Computed values

We ran DFT-HSE06 on monoclinic Sr2CuRuO6 (space group C2/m, No. 12) and found that its theoretical E_g is 1.35 eV.

When tetragonal K2NaZnH5 (space group I4/mcm, No. 140) is calculated with DFT-r2SCAN, the electron effective mass in the ab plane is 0.56 m_0 and the effective mass of electrons along the crystallographic c axis is 0.51 m_0.